Computed values

At the LDA level, a 2D slab of SbVC2 (space group R3m) (1 layer) shows a calculated band gap of 0.6 eV.
According to PBEsol, neutral C on the B site (CB) (next to 5 B and 1 C) in B13C2 (space group R-3m) (30-atom cell) (remark: doubtful: the average over energy may be far from the value at the Fermi level itself, and can even change the other way) has a density of states within about 0.4 eV of the Fermi level of 0.141 states/eV per atom.
According to LDA, the (11-20) surface of Ga3Al2Sb5 (space group R3m) (8.8 Å film) (remark: doubtful: it includes the strain energy of another functional's geometry) has a surface energy of 0.7 J/m².
According to PBE, spinel ZnIn2S4 has a lattice constant a of 10.74 Å, a density of 4.535 g/cm³, a mean distance to the nearest neighbour of 2.473 Å and a mean distance from Zn to its 4 nearest neighbours of 2.407 Å. In the lab, it shows a = 10.59 Å (spinel, prepared at 40 kbar and 670 K, quenched) and a density of 4.74 g/cm³ (spinel, prepared at 40 kbar and 670 K, quenched).
At the PET-OMat-S (machine-learned potential) level, Cs2SnBrCl5(100) surface (space group I4mm) (3.7 Å film) shows a surface energy of 0.1 J/m².
According to LDA, Ga on the Si site (Ga_Si) in VSiC2 (space group P3m1) (1 in 9) (remark: doubtful: it includes the strain energy of another functional's geometry) has a substitution energy of 1.3 eV.
According to PBEsol, HgInGaSe4 (space group C2) has a hole mass (harmonic mean over directions) of 0.183 m_e and an energy of mixing from HgIn2Se4 and HgGa2Se4 in the I-4 structure of -3.534 meV/atom.
According to PBEsol, CuAg3I4 (space group P-43m) has a density of 5.890 g/cm³, a mean distance to the nearest neighbour of 2.663 Å, a lattice constant a of 6.319 Å, a mean distance from Cu to its 4 nearest neighbours of 2.586 Å and a mean distance from Ag to its 4 nearest neighbours of 2.789 Å.
At the LDA level, PbCdTe2(11-20) surface (space group R-3m) (8.7 Å film) shows an ionization potential of 4.9 eV.
At the HSE06@PBE level, the (110) surface of chalcopyrite Ga2PAs (space group I-42d) (17.7 Å film) shows an ionization potential of 5.5 eV.
According to PBEsol, KNbS2(11-20) surface (space group P6_3/mmc) (8.5 Å film) has a surface energy of 1.1 J/m².
At the PBE level, a neutral vacant Cu site (VCu) in briartite (Cu2FeGeS4) (32-atom cell) (remark: not the ground state) shows a mean outward shift of the defect site's first shell of neighbours of -0.036 Å and a largest shift of a host atom of 0.070 Å.
At the LDA level, N on the O site (NO) (next to 2 Cd and 4 Mg) in ordered Mg0.5Cd0.25Zn0.25O (space group P4/mmm) (1 in 16) (remark: doubtful) shows a net spin moment of the cell of 0.228 μB and a largest spin moment on one atom of 0.060 μB.
At the PET-OMAD-S (machine-learned potential) level, the (110) surface of monoclinic Nb6C5 (space group C2/m) (4.5 Å film) shows a surface energy of 2.9 J/m².
At the r²SCAN level, ZrTiNbN3(010) surface (space group Imm2) (8.8 Å film) shows a surface energy of 1.5 J/m².
According to WC, LaNbO4(001) surface (space group I4_1/a) (11.5 Å film) has a surface energy of 0.8 J/m².
At the PBEsol level, a neutral interstitial Cu atom (Cu_i) in LiYS2 (space group R-3m) (28-atom cell, from the pure elements) shows a formation energy of 1.3 eV.
At the PBE level, Mg3S2Se (space group R3) shows a calculated widest gap near the Fermi level of 2.977 eV and a calculated gap between filled and empty levels of 2.977 eV.
At the PBEsol level, ordered Hf0.5Ti1.5N(010) surface (space group Amm2) (3.5 Å film) shows a mean distance to the nearest neighbour of 2.038 Å, a distance between the film's outermost nuclei of 2.560 Å and a shortest distance between two atoms of 1.997 Å.
According to PET-OMat-S (machine-learned potential), Li2MnCoAs2 (space group P-4m2) has a formation energy of -0.5 eV per atom.
At the PBEsol level, BaFe2Al9 (space group P6/mmm) (remark: doubtful) shows a density of states within about 0.4 eV of the Fermi level of 0.520 states/eV per atom.
At the PBE level, S on the C site (SC) in Hf5C2N3 (space group C2/m) (1 in 6) (remark: doubtful: it includes the strain energy of another functional's geometry) shows a substitution energy of 0.6 eV.
According to optB88-vdW, Sn2HfGeN4 (space group Cm) has an energy of mixing from SnGeN2 and SnHfN2 in the Ima2 structure of -1.727 meV/atom.
At the PBEsol level, the (100) face of stishovite (SiO2) (space group P4_2/mnm) (6.3 Å film) shows a mean distance to the nearest neighbour of 1.737 Å, a distance between the film's outermost nuclei of 6.006 Å and a shortest distance between two atoms of 1.701 Å.
According to PBE, TiPdGe(10-10) surface (space group P-62m) (3.8 Å film) has a surface energy of 1.6 J/m².
At the PBEsol level, Ti2NbVSi8 (space group C222) shows a formation energy of -0.6 eV per atom.
According to PBEsol, a sheet of HfS2 has an electron affinity of 5.3 eV.
At the PET-OMAD-S (machine-learned potential) level, HfZrN2 (space group P-6m2) shows a shear modulus (Hill average) of 148.6 GPa, a Young's modulus (Hill average) of 368.4 GPa, an elastic constant C11 of 443.6 GPa, an elastic constant C12 of 149.2 GPa, an elastic constant C13 of 118.2 GPa and an elastic constant C33 of 459.9 GPa.
At the LDA level, a neutral vacant N site (VN) (site 1 of 3) in NbMo3CN3 (space group P3m1) (32-atom cell, from the pure elements) (remark: doubtful: it includes the strain energy of another functional's geometry) shows a formation energy of 2.8 eV.
According to HSE06@PBE, a (010) film of Ga2AlP3 (about 12 Å thick ({110} on the underlying cubic axes), with Sb for the outermost P) has a calculated band gap of 0.7 eV.
According to r²SCAN, Al5BN6 (space group R3) has a calculated widest gap near the Fermi level of 5.129 eV and a calculated gap between filled and empty levels of 5.129 eV.
At the SCAN level, TaMoS4 (space group Pm) shows a calculated band gap of 0.0 eV.